Calculated properties

Crystal & Symmetry & Case & Functional & Remark & Result \\
\hline
C1 Hf1 N1 V1 & No. 160 & uniaxial strain ε = -1% along [1-100] & DFT-PBEsol & - & average strain perpendicular to the loading direction 0.244 % \\
Hf1 O8 Ti1 Zr2 & No. 8 & - & WC & - & V/N 13 A^3/atom \\
S2 Se2 V1 Zr1 & No. 164 & (0001) biaxial strain, ε = +3% & DFT (LDA) & - & magnetic moment 0.2 Bohr magnetons per atom \\
ordered Mg₀.₅Zn₀.₅O & No. 115 & (001) biaxial strain, ε = +0.5% & DFT-PBE & - & perpendicular strain ε⊥ along the (001) normal -0.763 % \\
half-Heusler ScNiSb & - & - & DFT (r2SCAN) & - & bulk modulus 113 GPa \\
Al2 La1 O6 Y1 & No. 121 & (001) biaxial strain, ε = +1.5% & DFT-PBE & - & strain energy 4.232 meV/atom; mean in-plane stress σ∥ (positive = tensile) 4.344 GPa \\
KScZr2O6 & Amm2 & - & hybrid DFT (HSE06) & - & computed minimum direct band gap 5.539 eV \\
C7 Ge1 Si8 & No. 6 & uniaxial strain ε = -1.2% along [001] & DFT-PBE & - & mean density of states in a window of roughly ±0.4 eV centred on EF 0.075 states/eV per atom; strain energy 2.227 meV/atom; longitudinal stress in uniaxial tension (+) or compression (−) -4.634 GPa \\
HfMoN2 & P-6m2 & at 6 GPa & LAK & - & mean density of states in a window of roughly ±0.2 eV centred on EF 0.221 states/eV per atom; ⟨vF⟩ 2.107 10⁵ m/s \\
SnSSe & - & sheet, +1% biaxial strain in its plane & PET-OMAD-S (machine-learned potential) & - & lowest zone-centre optic mode frequency (negative when imaginary) 133.8 cm^-1 \\
O4 Si1 Ti1 & No. 13 & - & DFT-PBEsol & doubtful & reciprocal of the direction-averaged inverse hole effective mass 1.679 m₀ \\
As1 Cu1 S2 & No. 156 & - & DFT-PBEsol & - & reciprocal of the direction-averaged inverse hole effective mass 0.307 m₀; shear modulus (VRH average) 38.53 GPa; VRH Young's modulus 101.2 GPa; elastic constant C11 149.8 GPa; elastic constant C12 52.01 GPa \\